Relaxed structures from a DFT study of S on O's site near the interface of amorphous HfO2 on monolayer MoS2

They can include metastable forms and reference structures, such as a clean host or a free molecule. Learned potentials proposed many of the starting structures, and made any amorphous part.

A periodic cell (H8Hf46Mo16O95S33, charge +2), relaxed in r2SCAN+rVV10:
198
Lattice="12.6898 0 0 0 10.9897 0 0 0 19.6023" pbc="T T T"
S 1.319 1.511 1.549
S 4.464 1.515 1.535
S 7.649 1.505 1.503
S 10.841 1.522 1.549
S 6.059 4.246 1.518
S 9.265 4.232 1.531
S 12.431 4.236 1.54
S 1.322 6.993 1.511
S 4.463 7.015 1.536
S 7.649 7.002 1.484
S 10.848 6.98 1.484
S 2.908 9.768 1.516
S 6.055 9.769 1.527
S 9.239 9.788 1.511
S 12.435 9.766 1.483
S 2.889 4.247 1.56
Mo 9.24 6.089 3.043
Mo 7.65 8.833 3.045
Mo 10.843 8.828 3.018
Mo 2.895 0.593 3.102
Mo 6.063 0.6 3.08
Mo 9.232 0.6 3.077
Mo 12.42 0.579 3.087
Mo 1.313 3.333 3.121
Mo 4.487 3.338 3.097
Mo 7.655 3.34 3.064
Mo 10.84 3.345 3.112
Mo 2.901 6.088 3.094
Mo 6.072 6.091 3.06
Mo 12.425 6.083 3.071
Mo 1.32 8.83 3.054
Mo 4.483 8.842 3.084
S 7.645 1.517 4.636
S 6.084 4.27 4.626
S 9.23 4.275 4.633
S 1.316 7.01 4.634
S 4.501 7.008 4.635
S 7.661 7.012 4.602
S 10.814 7.009 4.586
S 2.891 9.738 4.641
S 6.082 9.749 4.635
S 9.251 9.716 4.568
S 12.42 9.712 4.592
S 1.294 1.484 4.654
S 4.487 1.506 4.656
S 10.809 1.488 4.655
S 2.919 4.26 4.67
S 12.418 4.277 4.662
H 9.016 10.116 6.698
H 11.301 7.452 6.9
O 2.513 1.998 7.248
H 9.006 3.361 7.157
H 6.311 5.353 7.344
O 11.883 10.651 7.304
O 12.062 2.546 7.351
O 12.14 7.51 7.378
O 9.147 10.783 7.383
O 6.754 6.204 7.5
Hf 10.71 1.187 7.59
O 1.585 4.72 7.597
O 3.639 6.572 7.625
O 5.34 3.825 7.784
O 4.286 9.771 7.816
O 8.942 2.775 7.934
O 1.896 9.762 8.012
Hf 3.593 4.675 8.223
O 5.183 1.05 8.278
Hf 1.038 2.814 8.334
O 11.021 4.924 8.336
Hf 3.105 0.5 8.367
O 7.582 8.938 8.411
Hf 12.649 9.28 8.413
Hf 0.091 5.788 8.522
Hf 3.245 8.187 8.612
Hf 6.594 2.556 8.652
Hf 5.985 10.153 8.781
O 1.306 7.463 9.061
Hf 7.233 6.996 9.182
O 7.513 0.623 9.279
O 1.057 1.079 9.325
O 9.129 6.36 9.383
O 10.687 8.815 9.444
Hf 9.096 10.042 9.411
O 10.457 0.694 9.499
O 5.319 8.008 9.507
O 2.983 3.154 9.578
O 7.508 4.305 9.601
Hf 9.627 4.344 9.603
O 0.565 4.224 9.87
O 3.746 5.48 10.128
O 3.181 0.167 10.404
O 12.165 6.521 10.416
O 0.432 9.669 10.394
O 5.984 2.479 10.547
O 11.111 3.117 10.636
O 8.332 8.42 10.748
O 5.76 10.473 10.719
O 3.086 8.271 10.755
Hf 10.171 7.335 10.916
O 8.571 2.558 11.127
O 6.552 6.165 11.087
Hf 0.876 7.884 11.131
Hf 1.193 0.487 11.213
Hf 4.655 6.923 11.202
Hf 7.121 0.98 11.38
Hf 10.312 1.492 11.437
Hf 2.976 3.964 11.414
O 10.236 5.323 11.389
O 8.887 10.818 11.398
Hf 6.9 4.097 11.59
Hf 12.191 4.647 11.572
O 1.504 5.397 11.929
Hf 4.07 10.176 11.927
O 1.795 2.295 12.094
O 11.567 8.19 12.148
O 12.08 0.664 12.306
O 4.924 4.12 12.3
O 5.412 8.486 12.453
O 2.099 10.225 12.54
Hf 7.646 8.935 12.581
O 3.714 6.52 12.986
O 1.46 7.853 13.005
O 6.793 10.653 12.988
O 4.455 0.636 13.144
O 6.954 2.278 13.129
O 8.237 4.579 13.127
O 9.213 7.527 13.053
O 12.377 3.623 13.335
O 10.106 1.844 13.463
O 2.811 4.041 13.672
O 12.23 6.086 13.71
Hf 1.802 6.046 13.934
Hf 1.34 2.7 14.104
O 6.03 5.808 14.137
Hf 11.089 7.751 14.059
Hf 11.61 0.574 14.338
Hf 4.911 7.554 14.325
Hf 1.528 9.392 14.346
Hf 5.965 0.882 14.438
Hf 8.577 2.936 14.409
Hf 4.683 4.358 14.44
O 7.014 8.085 14.373
O 12.111 9.53 14.388
S 8.546 10.656 14.424
Hf 8.058 6.196 14.47
O 1.181 0.551 14.597
O 3.54 9.08 14.726
O 10.021 6.023 15.115
O 4.822 2.435 15.163
Hf 11.631 4.676 15.239
O 1.35 7.515 15.332
O 9.895 0.029 15.386
O 12.378 2.261 15.4
O 1.024 4.587 15.364
O 3.545 5.902 15.368
O 7.814 4.502 15.597
O 5.646 10.309 15.664
O 7.472 1.865 15.776
O 10.12 3.234 15.756
O 9.934 8.552 15.816
O 2.296 2.518 16.069
O 5.208 7.743 16.311
O 12.005 6.496 16.417
Hf 7.048 8.959 16.382
O 1.643 9.695 16.55
O 5.299 4.468 16.607
O 7.882 6.967 16.568
O 11.945 0.24 16.717
Hf 1.341 0.745 16.692
Hf 3.907 9.487 16.778
Hf 4.301 2.419 17.129
Hf 10.213 7.053 17.137
O 3.358 0.492 17.243
Hf 11.274 2.232 17.195
Hf 0.886 7.711 17.213
Hf 1.303 3.951 17.318
O 11.934 4.156 17.329
Hf 10.278 10.074 17.267
Hf 7.225 5.034 17.414
Hf 3.852 5.997 17.398
O 8.119 10.338 17.385
Hf 7.72 1.488 17.69
O 3.05 7.913 17.738
O 11.781 8.596 17.736
O 1.705 5.883 17.788
O 9.829 1.124 18.047
O 5.771 1.498 18.04
O 0.571 2.096 18.036
O 3.283 3.953 18.025
O 5.661 9.322 18.059
O 9.19 5.584 18.205
O 7.815 3.375 18.251
O 5.668 6.107 18.5
O 9.524 8.473 18.534
H 5.863 10.113 18.58
H 9.557 4.888 18.763
H 5.831 6.95 18.946
H 8.616 8.514 18.854

A periodic cell (H8Hf46Mo16O95S33), relaxed in r2SCAN+rVV10:
198
Lattice="12.6898 0 0 0 10.9897 0 0 0 19.6023" pbc="T T T"
S 7.71 1.413 1.519
S 10.918 1.42 1.545
S 9.329 4.14 1.527
S 12.511 4.145 1.539
S 6.125 4.155 1.539
S 1.403 6.901 1.536
S 7.712 6.905 1.511
S 10.916 6.889 1.491
S 2.987 9.669 1.548
S 9.323 9.68 1.521
S 12.52 9.662 1.501
S 1.397 1.411 1.555
S 4.541 1.418 1.561
S 2.969 4.155 1.581
S 4.532 6.925 1.576
S 6.128 9.668 1.561
Mo 10.926 8.729 3.037
Mo 2.966 0.498 3.125
Mo 6.139 0.504 3.108
Mo 9.307 0.507 3.075
Mo 12.494 0.482 3.092
Mo 1.385 3.235 3.129
Mo 4.56 3.244 3.124
Mo 7.728 3.246 3.076
Mo 10.913 3.251 3.101
Mo 2.971 5.991 3.125
Mo 6.143 5.994 3.091
Mo 9.314 5.992 3.053
Mo 12.497 5.988 3.079
Mo 1.395 8.735 3.083
Mo 4.558 8.748 3.123
Mo 7.726 8.735 3.071
S 7.729 1.425 4.647
S 10.882 1.402 4.645
S 9.312 4.176 4.635
S 7.743 6.911 4.626
S 10.889 6.907 4.598
S 9.335 9.627 4.578
S 12.493 9.624 4.615
S 1.357 1.39 4.666
S 4.559 1.412 4.683
S 2.981 4.16 4.693
S 6.164 4.169 4.651
S 12.484 4.179 4.661
S 1.378 6.91 4.66
S 4.574 6.907 4.67
S 2.961 9.646 4.673
S 6.164 9.655 4.668
H 9.004 10.146 6.659
H 11.213 7.46 7.026
O 2.454 2.014 7.226
H 9.071 3.425 7.167
O 12.078 2.57 7.322
O 11.892 10.649 7.294
O 9.146 10.824 7.329
H 6.28 5.437 7.385
O 12.094 7.523 7.416
O 6.695 6.308 7.512
Hf 10.728 1.205 7.564
O 1.554 4.753 7.607
O 3.598 6.641 7.584
O 5.28 3.887 7.726
O 4.257 9.775 7.819
O 8.974 2.816 7.92
O 1.864 9.748 8.009
Hf 3.56 4.75 8.219
Hf 3.046 0.495 8.331
O 5.081 1.096 8.258
O 10.992 4.94 8.348
Hf 1.029 2.845 8.354
O 7.515 9.009 8.393
Hf 12.617 9.29 8.468
Hf 6.525 2.603 8.634
Hf 0.052 5.806 8.563
Hf 3.226 8.199 8.665
Hf 5.934 10.229 8.81
O 7.417 0.719 9.146
O 1.28 7.478 9.096
Hf 7.191 7.076 9.217
O 1.05 1.097 9.32
O 10.484 0.719 9.446
O 9.086 6.409 9.414
Hf 9.052 10.099 9.361
O 7.441 4.372 9.539
O 10.645 8.869 9.46
O 2.967 3.222 9.555
Hf 9.571 4.373 9.622
O 5.273 8.056 9.571
O 0.583 4.245 9.937
O 3.662 5.594 10.101
O 3.179 0.155 10.347
O 12.107 6.523 10.403
O 0.431 9.672 10.427
O 5.893 2.561 10.506
O 11.079 3.165 10.616
O 8.296 8.518 10.745
O 3.068 8.287 10.822
O 5.795 10.521 10.772
Hf 10.114 7.373 10.965
O 8.526 2.677 11.052
O 6.526 6.229 11.079
O 8.764 0.042 11.159
Hf 1.178 0.513 11.224
Hf 0.829 7.854 11.192
Hf 4.622 6.915 11.295
Hf 7.053 1.091 11.393
Hf 10.271 1.526 11.383
Hf 2.86 4.039 11.388
O 10.203 5.338 11.394
Hf 6.835 4.165 11.55
Hf 12.134 4.678 11.63
O 1.456 5.52 11.935
Hf 4.024 10.14 11.863
O 1.81 2.328 12.097
O 12.096 0.814 12.212
O 4.832 4.324 12.227
O 11.621 8.118 12.155
O 5.388 8.561 12.508
O 2.094 10.272 12.548
Hf 7.686 9.05 12.631
O 9.092 7.342 12.949
O 6.823 2.427 13.048
O 4.476 0.58 13.088
O 8.169 4.653 13.061
O 3.693 6.629 13.099
O 1.444 7.919 13.061
O 7.035 10.862 13.11
O 9.978 1.877 13.368
O 12.332 3.604 13.376
S 9.767 9.965 13.386
O 2.755 4.101 13.661
O 12.194 6.121 13.706
Hf 1.742 6.102 13.987
Hf 1.313 2.692 14.141
O 5.99 5.927 14.147
Hf 10.995 7.907 14.093
Hf 11.475 0.525 14.24
Hf 8.555 3.01 14.303
Hf 5.889 0.882 14.434
Hf 4.631 4.455 14.415
Hf 8.023 6.25 14.425
Hf 4.94 7.69 14.393
Hf 1.556 9.448 14.401
O 7.074 8.246 14.47
O 1.297 0.555 14.625
O 12.201 9.541 14.601
O 3.542 9.144 14.829
O 4.776 2.508 15.11
O 9.979 6.176 15.146
Hf 11.565 4.783 15.245
O 0.956 4.607 15.361
O 3.492 5.91 15.428
O 1.383 7.546 15.409
O 7.523 1.768 15.53
O 12.43 2.065 15.473
O 7.771 4.513 15.532
O 10.121 3.343 15.61
O 5.705 10.304 15.683
O 10.283 0.61 15.824
O 9.864 8.71 15.913
O 2.277 2.594 16.091
O 11.97 6.591 16.426
O 5.198 7.779 16.408
O 7.826 6.919 16.514
O 5.274 4.508 16.587
Hf 7.082 8.897 16.604
O 1.636 9.726 16.634
Hf 1.268 0.783 16.757
Hf 3.891 9.552 16.849
Hf 11.205 2.163 17.141
Hf 4.247 2.505 17.085
Hf 10.149 7.137 17.143
O 8.09 10.54 17.126
O 3.337 0.559 17.278
Hf 1.239 4.015 17.319
O 11.846 4.16 17.264
Hf 0.816 7.771 17.259
Hf 10.262 10.223 17.329
O 12.099 0.185 17.426
Hf 7.194 5.061 17.353
Hf 3.809 6.054 17.428
Hf 7.739 1.554 17.501
O 1.635 5.965 17.841
O 3.042 7.968 17.82
O 5.793 1.586 17.913
O 11.591 8.52 17.933
O 3.252 4.04 18.032
O 0.587 2.255 18.084
O 5.65 9.448 18.149
O 9.724 1.251 18.229
O 7.839 3.428 18.16
O 9.153 5.67 18.252
O 8.923 8.534 18.27
O 5.652 6.077 18.529
H 5.845 10.313 18.542
H 9.548 4.892 18.664
H 5.83 6.868 19.053
H 8.788 8.384 19.212

A periodic cell (H8Hf46Mo16O95S33, charge +1, net moment 1 μB), relaxed in r2SCAN+rVV10:
198
Lattice="12.6898 0 0 0 10.9897 0 0 0 19.6023" pbc="T T T"
S 7.725 1.432 1.512
S 10.935 1.44 1.54
S 6.142 4.172 1.534
S 9.346 4.159 1.523
S 12.527 4.163 1.537
S 1.418 6.919 1.532
S 7.73 6.923 1.504
S 10.933 6.906 1.488
S 3.003 9.689 1.542
S 9.34 9.696 1.509
S 12.537 9.68 1.495
S 1.413 1.431 1.551
S 4.557 1.438 1.555
S 2.985 4.173 1.579
S 4.547 6.946 1.571
S 6.145 9.688 1.554
Mo 9.329 6.01 3.05
Mo 10.941 8.748 3.031
Mo 2.983 0.517 3.119
Mo 6.155 0.522 3.102
Mo 9.323 0.524 3.067
Mo 12.51 0.5 3.087
Mo 1.401 3.254 3.126
Mo 4.577 3.262 3.119
Mo 7.745 3.264 3.071
Mo 10.929 3.269 3.099
Mo 2.988 6.01 3.12
Mo 6.16 6.013 3.084
Mo 12.514 6.006 3.076
Mo 1.413 8.753 3.079
Mo 4.575 8.768 3.116
Mo 7.743 8.754 3.062
S 7.746 1.442 4.641
S 10.895 1.417 4.642
S 6.181 4.189 4.645
S 9.327 4.194 4.632
S 7.758 6.931 4.62
S 10.905 6.928 4.593
S 9.35 9.646 4.571
S 12.509 9.642 4.609
S 1.373 1.408 4.659
S 4.576 1.429 4.677
S 3 4.179 4.69
S 12.5 4.196 4.659
S 1.395 6.929 4.655
S 4.592 6.928 4.663
S 2.978 9.666 4.668
S 6.181 9.673 4.661
H 8.965 10.129 6.68
H 11.289 7.407 6.972
O 2.463 1.965 7.226
H 9.009 3.386 7.164
O 12.082 2.543 7.348
O 11.898 10.636 7.314
H 6.299 5.38 7.368
O 12.141 7.477 7.421
O 9.141 10.797 7.353
O 6.683 6.262 7.511
Hf 10.725 1.182 7.555
O 1.559 4.725 7.622
O 3.604 6.62 7.552
O 5.314 3.842 7.74
O 8.942 2.794 7.934
O 4.278 9.735 7.856
O 1.887 9.716 8.026
Hf 3.584 4.73 8.176
Hf 3.072 0.456 8.34
O 5.134 1.045 8.28
Hf 1.053 2.811 8.345
O 11.047 4.9 8.406
O 7.524 8.976 8.399
Hf 12.636 9.263 8.457
Hf 6.55 2.566 8.649
Hf 0.089 5.791 8.589
Hf 3.249 8.149 8.684
Hf 5.952 10.175 8.851
O 1.297 7.454 9.123
Hf 7.184 7.038 9.204
O 7.465 0.659 9.251
O 1.082 1.079 9.335
O 9.087 6.373 9.391
O 10.653 8.836 9.44
Hf 9.072 10.071 9.383
O 10.457 0.719 9.451
O 3.012 3.192 9.518
O 7.441 4.348 9.565
Hf 9.578 4.347 9.634
O 5.274 8.007 9.591
O 0.703 4.226 10.021
O 3.612 5.607 10.048
O 3.203 0.126 10.36
O 12.108 6.52 10.434
O 0.435 9.661 10.416
O 5.923 2.51 10.527
O 11.133 3.169 10.619
O 8.299 8.501 10.734
O 5.849 10.445 10.829
Hf 10.097 7.344 10.943
O 3.072 8.251 10.86
O 8.563 2.633 11.046
O 6.546 6.227 11.088
Hf 1.183 0.487 11.232
Hf 0.835 7.855 11.199
Hf 2.742 4.039 11.306
Hf 4.61 6.817 11.319
O 8.873 10.925 11.307
Hf 7.111 1.062 11.41
Hf 10.315 1.538 11.377
O 10.191 5.32 11.4
Hf 6.809 4.151 11.55
Hf 12.132 4.694 11.658
O 1.436 5.58 11.949
Hf 4.019 10.1 11.871
O 1.778 2.316 12.095
O 11.538 8.207 12.132
O 12.068 0.722 12.215
O 4.797 4.42 12.157
O 5.396 8.512 12.509
Hf 7.537 9.014 12.567
O 2.088 10.253 12.556
O 9.068 7.375 12.924
O 6.817 2.417 13.04
O 8.159 4.642 13.045
O 4.435 0.538 13.116
O 3.659 6.66 13.127
O 1.373 7.933 13.085
O 6.994 10.843 13.113
O 10.005 1.878 13.367
O 12.33 3.595 13.382
O 2.74 4.118 13.626
S 9.592 10.018 13.633
O 12.153 6.119 13.669
Hf 1.739 6.12 13.994
Hf 10.998 7.899 14.047
Hf 1.322 2.719 14.147
O 5.974 5.931 14.122
Hf 11.533 0.583 14.268
Hf 8.553 3.01 14.301
Hf 5.859 0.886 14.431
Hf 4.608 4.471 14.393
Hf 8.009 6.255 14.396
Hf 4.92 7.688 14.421
Hf 1.532 9.46 14.414
O 7.054 8.25 14.461
O 1.228 0.57 14.615
O 12.165 9.562 14.566
O 3.521 9.143 14.833
O 4.754 2.525 15.084
O 9.964 6.189 15.114
Hf 11.548 4.793 15.252
O 0.945 4.629 15.353
O 3.482 5.919 15.43
O 1.356 7.559 15.417
O 7.512 1.775 15.52
O 12.426 2.107 15.492
O 7.765 4.522 15.51
O 10.112 3.354 15.613
O 5.684 10.303 15.68
O 10.291 0.625 15.817
O 9.838 8.757 15.842
O 2.269 2.611 16.085
O 11.937 6.609 16.409
O 5.184 7.776 16.425
O 7.824 6.929 16.486
O 5.267 4.516 16.564
Hf 7.063 8.91 16.61
O 1.61 9.747 16.63
Hf 1.261 0.808 16.772
Hf 3.875 9.571 16.854
Hf 4.243 2.538 17.071
Hf 10.106 7.163 17.095
O 8.079 10.558 17.09
Hf 11.196 2.188 17.16
O 3.326 0.577 17.267
Hf 1.229 4.04 17.321
O 11.837 4.182 17.266
Hf 7.192 5.067 17.336
Hf 0.789 7.788 17.263
Hf 10.248 10.252 17.336
O 12.089 0.213 17.428
Hf 3.802 6.078 17.435
Hf 7.721 1.563 17.494
O 1.612 5.986 17.839
O 3.018 7.987 17.813
O 5.778 1.611 17.897
O 11.543 8.551 17.89
O 3.242 4.066 18.02
O 0.581 2.279 18.09
O 7.857 3.439 18.131
O 5.634 9.462 18.147
O 9.713 1.243 18.221
O 9.155 5.695 18.224
O 8.886 8.557 18.228
O 5.649 6.058 18.519
H 5.825 10.314 18.566
H 9.558 4.943 18.675
H 5.828 6.792 19.12
H 8.765 8.391 19.17

A periodic cell (H8Hf46Mo16O95S33, charge +2), relaxed in r2SCAN+rVV10:
198
Lattice="12.6898 0 0 0 10.9897 0 0 0 19.6023" pbc="T T T"
S 1.451 1.457 1.54
S 4.59 1.465 1.544
S 7.758 1.46 1.493
S 10.979 1.468 1.529
S 6.176 4.198 1.521
S 9.386 4.184 1.505
S 12.565 4.189 1.527
S 1.456 6.943 1.522
S 7.768 6.946 1.481
S 10.975 6.929 1.47
S 3.039 9.716 1.53
S 6.179 9.718 1.535
S 9.383 9.724 1.476
S 12.579 9.705 1.48
S 3.021 4.199 1.569
S 4.581 6.974 1.56
Mo 9.361 0.55 3.043
Mo 9.367 6.035 3.03
Mo 7.783 8.782 3.035
Mo 10.978 8.775 3.01
Mo 3.019 0.543 3.108
Mo 6.191 0.549 3.086
Mo 12.548 0.526 3.074
Mo 1.437 3.28 3.115
Mo 4.614 3.288 3.108
Mo 7.782 3.292 3.054
Mo 10.965 3.294 3.087
Mo 3.024 6.036 3.111
Mo 6.197 6.04 3.068
Mo 12.551 6.031 3.064
Mo 1.451 8.778 3.066
Mo 4.613 8.796 3.101
S 9.386 9.674 4.546
S 1.408 1.433 4.646
S 10.927 1.438 4.63
S 7.785 1.467 4.62
S 6.22 4.217 4.63
S 9.362 4.221 4.616
S 12.534 4.221 4.649
S 1.432 6.955 4.644
S 4.631 6.956 4.649
S 7.796 6.962 4.598
S 10.938 6.956 4.574
S 6.224 9.699 4.641
S 12.544 9.665 4.593
S 4.614 1.455 4.665
S 3.036 4.205 4.682
S 3.016 9.692 4.656
H 8.955 10.099 6.682
H 11.32 7.369 6.925
O 2.464 1.932 7.235
H 9.019 3.342 7.169
H 6.293 5.33 7.344
O 11.887 10.608 7.315
O 12.068 2.508 7.367
O 12.153 7.436 7.412
O 9.129 10.762 7.36
O 6.673 6.21 7.509
O 3.61 6.582 7.543
Hf 10.71 1.148 7.564
O 1.556 4.69 7.627
O 5.314 3.799 7.751
O 8.954 2.748 7.939
O 4.275 9.704 7.856
O 1.883 9.684 8.019
Hf 3.583 4.695 8.173
Hf 3.067 0.421 8.342
O 5.138 1.004 8.291
Hf 1.049 2.776 8.344
O 11.054 4.854 8.433
O 7.511 8.944 8.383
Hf 12.633 9.23 8.436
Hf 0.091 5.757 8.587
Hf 6.544 2.521 8.651
Hf 3.249 8.112 8.665
Hf 5.946 10.139 8.856
O 1.302 7.417 9.114
Hf 7.173 7.011 9.184
O 7.479 0.615 9.284
O 1.074 1.051 9.345
O 9.068 6.307 9.369
O 10.639 8.784 9.406
Hf 9.054 10.022 9.39
O 10.431 0.666 9.471
O 3.01 3.162 9.524
O 7.455 4.262 9.581
Hf 9.581 4.286 9.639
O 5.265 7.977 9.585
O 0.698 4.19 10.025
O 3.598 5.582 10.047
O 3.194 0.102 10.366
O 12.117 6.494 10.444
O 0.428 9.637 10.402
O 5.921 2.46 10.54
O 11.124 3.103 10.66
O 8.276 8.43 10.706
O 5.853 10.414 10.836
Hf 10.086 7.3 10.878
O 3.063 8.23 10.854
O 8.572 2.551 11.091
O 6.531 6.169 11.057
Hf 1.169 0.462 11.239
Hf 0.854 7.837 11.169
Hf 2.732 4.009 11.303
Hf 4.612 6.794 11.305
Hf 7.118 1.021 11.419
Hf 10.308 1.447 11.388
O 10.194 5.288 11.39
O 8.875 10.782 11.389
Hf 6.787 4.109 11.547
Hf 12.128 4.647 11.65
Hf 4.024 10.071 11.863
O 1.426 5.545 11.961
O 1.738 2.298 12.106
O 11.496 8.251 12.071
O 4.778 4.39 12.16
O 12.047 0.665 12.261
O 5.422 8.491 12.489
Hf 7.6 9.024 12.564
O 2.092 10.234 12.559
O 9.114 7.422 12.906
O 8.162 4.626 13.024
O 4.473 0.509 13.102
O 6.799 2.407 13.059
O 3.642 6.66 13.112
O 1.316 7.92 13.08
O 7.05 10.843 13.143
O 9.912 1.672 13.412
O 12.27 3.565 13.407
O 2.722 4.091 13.635
O 12.133 6.104 13.637
Hf 11.063 7.836 13.927
Hf 1.749 6.11 13.984
O 5.955 5.907 14.103
Hf 1.286 2.699 14.153
Hf 11.467 0.551 14.311
Hf 8.541 2.994 14.302
Hf 7.986 6.244 14.346
S 9.299 9.963 14.315
Hf 5.863 0.896 14.43
Hf 4.591 4.449 14.386
Hf 4.919 7.68 14.399
O 7.023 8.208 14.433
Hf 1.512 9.463 14.403
O 12.114 9.549 14.502
O 1.223 0.557 14.626
O 3.501 9.133 14.822
O 4.736 2.51 15.093
O 9.944 6.225 15.068
O 0.915 4.63 15.334
Hf 11.52 4.794 15.25
O 3.468 5.913 15.421
O 1.317 7.554 15.406
O 12.413 2.048 15.54
O 7.776 4.539 15.492
O 7.505 1.797 15.555
O 10.118 3.346 15.57
O 9.757 8.924 15.619
O 5.679 10.306 15.678
O 10.346 0.658 15.982
O 2.248 2.615 16.089
O 11.882 6.623 16.399
O 5.17 7.783 16.414
O 5.276 4.519 16.547
O 7.835 6.965 16.451
Hf 7.009 8.952 16.617
O 1.563 9.75 16.615
Hf 1.238 0.815 16.795
Hf 3.842 9.576 16.841
Hf 10.03 7.198 17.002
Hf 4.222 2.546 17.075
O 8.062 10.593 17.15
Hf 11.221 2.215 17.237
Hf 0.752 7.8 17.24
O 3.304 0.578 17.265
Hf 1.227 4.067 17.309
O 11.826 4.203 17.25
Hf 7.18 5.091 17.309
Hf 3.793 6.102 17.423
Hf 7.697 1.601 17.538
Hf 10.225 10.363 17.524
O 12.102 0.249 17.61
O 1.585 6.013 17.819
O 2.988 8.001 17.79
O 11.445 8.608 17.766
O 5.761 1.641 17.917
O 3.235 4.098 17.998
O 0.583 2.329 18.106
O 7.866 3.49 18.123
O 9.238 5.725 18.146
O 5.592 9.469 18.144
O 8.851 8.573 18.17
O 9.699 1.294 18.323
O 5.647 6.071 18.493
H 9.667 5.001 18.618
H 5.779 10.304 18.598
H 8.734 8.315 19.094
H 5.799 6.737 19.177
